crystal  space group  method  gap slope with pressure [meV/GPa]  computed gap slope with log volume [eV]  computed least direct gap slope with log volume [eV]  hydrostatic bulk modulus [GPa]
K2S2  P-62m, No. 189  r2SCAN+rVV10  7.4  -0.16  -1.08  22.0